Computed values

* orthorhombic ScMnGa<sub>4</sub> in Pmma, #51: DFT-r2SCAN largest spin moment within a sphere 3.59 μB
* orthorhombic Tl<sub>2</sub>CrCl<sub>3</sub>F in Cmmm, #65: r²SCAN+U+rVV10 largest spin moment within a sphere 3.04 μB
* triclinic BaRuO<sub>4</sub>F in P-1, #2: DFT-r2SCAN largest spin moment within a sphere 0.36 μB
* triclinic SrMn<sub>2</sub>AsN<sub>2</sub> in P-1, #2: DFT-r2SCAN largest spin moment within a sphere 2.63 μB
* monoclinic Y<sub>2</sub>Cr<sub>2</sub>C<sub>3</sub> in C2/m, #12: DFT-r2SCAN largest spin moment within a sphere 1.60 μB
* triclinic C<sub>14</sub>H<sub>16</sub>CoO<sub>9</sub> in P-1, #2: r²SCAN+rVV10 largest spin moment within a sphere 2.59 μB
* Sr3Cr2O7 in Cmce: r²SCAN+U largest spin moment within a sphere 1.63 μB
* monoclinic K<sub>2</sub>Hg<sub>2</sub>NiBr<sub>8</sub> in C2/m, #12: r²SCAN+U+rVV10 largest spin moment within a sphere 1.64 μB
* triclinic CaAg<sub>2</sub>F<sub>6</sub> in P-1, #2: r²SCAN+rVV10 largest spin moment within a sphere 0.55 μB
* triclinic SrYMnS<sub>4</sub> in P-1, #2: DFT-r2SCAN largest spin moment within a sphere 3.55 μB